With r²SCAN ΔSCF on r²SCAN+rVV10 geometries, we obtain for an F atom (bonded to Ti of the surface) of adsorbed atomic F on (111) face of TiN with NH filling all positions of the missing next nitrogen layer (areal coverage of 1.08 per square nanometer) (remark: not checked against measurements; an idealized termination; a bond of the surface opens) an initial-state part of the F 1s shift (relative to F bonded to H in gaseous HF, after adding the adsorbate-free surface's work function) of -1.62 eV. With r²SCAN on r²SCAN+rVV10 geometries, we obtain for a surface Ta atom (bonded to 5 N, and to C of the adsorbate; 2.6 Å below the adsorbate-free surface's top heavy atom) beside reacted CF2 (split into C (on N and Ta) and 2 × F (on Ta)) on distorted, bare (100) slab of cubic TaN (areal coverage of 0.65 per square nanometer) (remark: the thin slab distorts; the surface is metastable, as it has a lower form; other products may be lower) a Bader charge of Ta (ground state) of 1.45 e and a Bader charge of Ta (with the core hole, counting its charge) of 0.93 e.